Calculations on the reaction O-[C3H9Si]* + HfI4 → O-HfI3* + [C3H9Si]I at a full inhibitor layer of (dimethylamino)trimethylsilane (bound by SiMe3(NMe2) + H* → SiC3H9* + C2H7N; 2.5 per nm²), less one molecule per cell, on amorphous HfO2 with 6.7 OH/nm² (1.19 nm² cell, gas at 10 Pa) with transition-state theory on ωB97M-V//r²SCAN+rVV10 (remark: not checked against measurements; one patch of a glass that a learned potential made; with estimated vibrations) yield a log10 of the site-normalised net rate (s⁻¹) at 350 °C, parallel reactions not considered of 0.0.

With transition-state theory on rev-vdW-DF2//r²SCAN+rVV10, we obtain for the reaction [C6H5N]H* + MoOCl4 → [C6H5N]MoCl4(OH)* at a full inhibitor layer of aniline (bound by aniline → C6H6N* + ½ H2; 2.7 per nm²) on clean (110) surface of tungsten (1.48 nm² cell, gas at 10 Pa) (remark: not checked against measurements; the product can fall back, so it assumes a further step that takes 1 s; with estimated vibrations) a log10 of the site-normalised net rate (s⁻¹) at 250 °C, parallel reactions not considered of -6.7, a log10 of the site-normalised net rate (s⁻¹) at 400 °C, parallel reactions not considered of -5.2 and a log10 of the site-normalised net rate (s⁻¹) at 550 °C, parallel reactions not considered of -4.3.

Calculations on the reaction TiBr4 → TiBr3* + Br* at a full inhibitor layer of aniline (bound by aniline → C6H6N* + ½ H2; 5.4 per nm²) on clean (111) surface of copper (1.48 nm² cell, gas at 10 Pa) with transition-state theory on optB88-vdW//r²SCAN+rVV10 (remark: not checked against measurements; a surface atom is drawn up, over an unknown barrier; from a constrained structure, not a true saddle; includes a rearrangement of the surface; the inhibitors move aside, over an unknown barrier; the product can fall back, so it assumes a further step that takes 1 s; the top may be a constrained point on the way into the layer; the top of the way in, as none of the reaction's own was located; with estimated vibrations) yield a log10 of the site-normalised net rate (s⁻¹) at 250 °C, parallel reactions not considered of -25.2, a log10 of the site-normalised net rate (s⁻¹) at 400 °C, parallel reactions not considered of -19.6 and a log10 of the site-normalised net rate (s⁻¹) at 550 °C, parallel reactions not considered of -16.0.

Calculations on the reaction [C2H3O2]* + Ru(tmm)(CO)3 → [C2H3O2]Ru(tmm)(CO)2* + CO (Ru(tmm)(CO)3 = tricarbonyl(trimethylenemethane)ruthenium) at a full inhibitor layer of acetic acid (bound by AcOH + OH* → C2H3O2* + H2O; 4.1 per nm²) on amorphous MoO3 surface bearing 4.1 OH groups per square nanometer, a model of the native oxide on Mo metal (1.46 nm² cell, gas at 10 Pa) with transition-state theory on optB88-vdW//r²SCAN+rVV10 (remark: not checked against measurements; a structure isn't fully relaxed; from a constrained structure, not a true saddle; one patch of a glass that a learned potential made; the reference layer relaxed to a lower form; with estimated vibrations) yield a log10 of the site-normalised net rate (s⁻¹) at 150 °C, parallel reactions not considered of -13.3, a log10 of the site-normalised net rate (s⁻¹) at 250 °C, parallel reactions not considered of -10.7 and a log10 of the site-normalised net rate (s⁻¹) at 350 °C, parallel reactions not considered of -8.9.

With transition-state theory on r²SCAN+rVV10, we obtain for the reaction MoCl5 → MoCl4* + Cl* at a full inhibitor layer of diethyl disulfide (bound by Et2S2 → 2 C2H5S*; 2.8 per nm²) on clean (100) surface of TiN (1.78 nm² cell, gas at 10 Pa) (remark: not checked against measurements; from a constrained structure, not a true saddle; its electronic state is in doubt; other bonds change too; the adsorbed precursor is ionized, so this holds only at about one per cell; the product can fall back, so it assumes a further step that takes 1 s; the top may be a constrained point on the way into the layer; with estimated vibrations) a log10 of the site-normalised net rate (s⁻¹) at 250 °C, parallel reactions not considered of 4.1, a log10 of the site-normalised net rate (s⁻¹) at 400 °C, parallel reactions not considered of 1.4 and a log10 of the site-normalised net rate (s⁻¹) at 550 °C, parallel reactions not considered of -1.6.

With transition-state theory on HSE06-D3(BJ)//r²SCAN+rVV10, we obtain for the reaction Si3H8 → SiH(SiH3)2* + H* on Si0.5Ge0.5(100)-(2×1):Cl (1 Cl per dimer atom) (1.22 nm² cell, gas at 10 Pa) (remark: r2SCAN+rVV10 missed its lab check on sticking probabilities; one random arrangement of the alloy; the product can fall back, so it assumes a further step that takes 1 s; with estimated vibrations) a log10 of the site-normalised net rate (s⁻¹) at 150 °C, parallel reactions not considered of -15.9, a log10 of the site-normalised net rate (s⁻¹) at 250 °C, parallel reactions not considered of -14.1, a log10 of the site-normalised net rate (s⁻¹) at 350 °C, parallel reactions not considered of -14.0 and a log10 of the site-normalised net rate (s⁻¹) at 450 °C, parallel reactions not considered of -14.1.

With transition-state theory on rev-vdW-DF2//r²SCAN+rVV10, we obtain for the reaction InCp → In* + C5H5* (InCp = (cyclopentadienyl)indium) at a full inhibitor layer of aniline (bound by aniline → C6H6N* + ½ H2; 2.6 per nm²), less one molecule per cell, on clean (110) surface of molybdenum (1.54 nm² cell, gas at 10 Pa) (remark: not checked against measurements; the product can fall back, so it assumes a further step that takes 1 s; with estimated vibrations) a log10 of the site-normalised net rate (s⁻¹) at 150 °C, parallel reactions not considered of 0.2, a log10 of the site-normalised net rate (s⁻¹) at 250 °C, parallel reactions not considered of 0.2 and a log10 of the site-normalised net rate (s⁻¹) at 350 °C, parallel reactions not considered of 0.0.

With transition-state theory on r²SCAN+rVV10, we obtain for the reaction [C6H6N]* + Al(iBu)3 → iBu* + [C6H6N]Al(iBu)2* (Al(iBu)3 = triisobutylaluminium) at a full inhibitor layer of aniline (bound by aniline → C6H6N* + ½ H2; 1.9 per nm²) on clean (0001) surface of ruthenium (1.57 nm² cell, gas at 10 Pa) (remark: not checked against measurements; a higher saddle may lie on the way; an unconfirmed saddle; the product can fall back, so it assumes a further step that takes 1 s; with estimated vibrations) a log10 of the site-normalised net rate (s⁻¹) at 150 °C, parallel reactions not considered of -6.8, a log10 of the site-normalised net rate (s⁻¹) at 250 °C, parallel reactions not considered of -5.5 and a log10 of the site-normalised net rate (s⁻¹) at 350 °C, parallel reactions not considered of -4.6.

With transition-state theory on ωB97M-V//r²SCAN+rVV10, we obtain for the reaction O-H* + Ru(EtCp)2 → O-Ru(EtCp)* + EtCpH (Ru(EtCp)2 = bis(ethylcyclopentadienyl)ruthenium) at a full inhibitor layer of acetylacetone (enol) (bound by Hacac → C5H7O2* + H*; 0.7 per nm²) on amorphous SiO2 with 4.1 OH per nm² (1.45 nm² cell, gas at 10 Pa) (remark: not checked against measurements; one patch of a glass that a learned potential made; the slab has a lower form; with estimated vibrations) a log10 of the site-normalised net rate (s⁻¹) at 250 °C, parallel reactions not considered of -15.2 and a log10 of the site-normalised net rate (s⁻¹) at 350 °C, parallel reactions not considered of -13.2.

With transition-state theory on optB88-vdW//r²SCAN+rVV10, we obtain for the reaction O-H* + Mo(NMe2)4 → O-Mo(NMe2)3* + HNMe2 (Mo(NMe2)4 = tetrakis(dimethylamido)molybdenum) on OH-terminated disordered RuO2 layer on Ru(0001) at 3.8 OH/nm², modelling native ruthenium oxide (1.57 nm² cell, gas at 10 Pa) (remark: r2SCAN+rVV10 missed its lab check on sticking probabilities; a lower path may exist; includes a change of the surface's moments; includes a rearrangement of the surface; its electronic state is in doubt; one patch of a glass that a learned potential made) a log10 of the site-normalised net rate (s⁻¹) at 150 °C, parallel reactions not considered of 4.2, a log10 of the site-normalised net rate (s⁻¹) at 250 °C, parallel reactions not considered of 4.1, a log10 of the site-normalised net rate (s⁻¹) at 350 °C, parallel reactions not considered of 4.1 and a log10 of the site-normalised net rate (s⁻¹) at 450 °C, parallel reactions not considered of 4.1.

With transition-state theory on rev-vdW-DF2//r²SCAN+rVV10, we obtain for the reaction C4H7O2* + H2O → nPrCOOH + OH* at a full inhibitor layer of butanoic acid (bound by nPrCOOH + NH2* → C4H7O2* + NH3; 4.3 per nm²) on a-Si3N4 with 4.3 NH2/nm² and 4.3 NH/nm² (1.16 nm² cell, gas at 10 Pa) (remark: r2SCAN+rVV10 missed its lab check on layers' densities and losses; a higher saddle may lie on the way; a lower path may exist; an unconfirmed saddle; its edge-sharing tetrahedra may be unusually reactive; one patch of a glass that a learned potential made; the loss may only thin the layer; the slab has a lower form; with estimated vibrations) a log10 of the site-normalised net rate (s⁻¹) at 150 °C, parallel reactions not considered of -1.4, a log10 of the site-normalised net rate (s⁻¹) at 250 °C, parallel reactions not considered of -0.5, a log10 of the site-normalised net rate (s⁻¹) at 350 °C, parallel reactions not considered of 0.1 and a log10 of the site-normalised net rate (s⁻¹) at 450 °C, parallel reactions not considered of 0.6.

With transition-state theory on optB88-vdW//r²SCAN+rVV10, we obtain for the reaction Si-H* + MoO2Cl2 → Si-Cl* + MoHO2Cl on Si(100)-(2×1) with two H per dimer, one on each dimer atom (1.18 nm² cell, gas at 10 Pa) (remark: r2SCAN+rVV10 missed its lab check on sticking probabilities; a lower, reacted state exists) a log10 of the site-normalised net rate (s⁻¹) at 150 °C, parallel reactions not considered of -6.7, a log10 of the site-normalised net rate (s⁻¹) at 250 °C, parallel reactions not considered of -5.5, a log10 of the site-normalised net rate (s⁻¹) at 350 °C, parallel reactions not considered of -4.7 and a log10 of the site-normalised net rate (s⁻¹) at 450 °C, parallel reactions not considered of -4.1.

With transition-state theory on r²SCAN+rVV10, we obtain for the reaction Ru(EtCp)2 → Ru(EtCp)* + EtCp* (Ru(EtCp)2 = bis(ethylcyclopentadienyl)ruthenium) on clean (111) surface of rhodium (0.99 nm² cell, gas at 10 Pa) (remark: this method missed its lab check on sticking probabilities; a higher saddle may lie on the way; crowded by its periodic images; r2SCAN+rVV10's magnetism here may be an artefact; the adsorbed molecule has a nearly broken bond) a log10 of the site-normalised net rate (s⁻¹) at 150 °C, parallel reactions not considered of 4.2, a log10 of the site-normalised net rate (s⁻¹) at 250 °C, parallel reactions not considered of 4.1, a log10 of the site-normalised net rate (s⁻¹) at 350 °C, parallel reactions not considered of 4.1 and a log10 of the site-normalised net rate (s⁻¹) at 450 °C, parallel reactions not considered of 4.1.

Calculations on the reaction O-H* + MoO2Cl2 → O-MoO2Cl* + HCl at a full inhibitor layer of pinacolborane (bound by HBpin + H* → BC6H12O2* + H2; 2.7 per nm²) on amorphous Al2O3 with 7.2 OH/nm² (1.11 nm² cell, gas at 10 Pa) with transition-state theory on rev-vdW-DF2//r²SCAN+rVV10 (remark: not checked against measurements; from a constrained structure, not a true saddle; one patch of a glass that a learned potential made; the slab has a lower form; with estimated vibrations) yield a log10 of the site-normalised net rate (s⁻¹) at 250 °C, parallel reactions not considered of -7.1, a log10 of the site-normalised net rate (s⁻¹) at 400 °C, parallel reactions not considered of -5.8 and a log10 of the site-normalised net rate (s⁻¹) at 550 °C, parallel reactions not considered of -4.9.

With transition-state theory on r²SCAN+rVV10, we obtain for the reaction [C2H5O]* + Ru(tmm)(CO)3 → [C2H5O]Ru(tmm)(CO)2* + CO (Ru(tmm)(CO)3 = tricarbonyl(trimethylenemethane)ruthenium) at a full inhibitor layer of ethanol (bound by EtOH + OH* → C2H5O* + H2O; 5.7 per nm²), less one molecule per cell, on wurtzite CoO(0001) with 5.7 bridging OH per nm² (a model of cobalt's native oxide) (1.40 nm² cell, gas at 10 Pa) (remark: not checked against measurements; from a constrained structure, not a true saddle; other bonds change too; the final products' energy is unknown; with estimated vibrations) a log10 of the site-normalised net rate (s⁻¹) at 150 °C, parallel reactions not considered of -32.5, a log10 of the site-normalised net rate (s⁻¹) at 250 °C, parallel reactions not considered of -26.4 and a log10 of the site-normalised net rate (s⁻¹) at 350 °C, parallel reactions not considered of -22.2.